[r²SCAN] potarite (HgPd), (110) surface plane: adsorption energy of whole H2S in r2SCAN = -0.43 eV
[r²SCAN] In₃ZnPd₄(110) surface (P4/mmm): adsorption energy of whole H2S in r2SCAN = -0.32 eV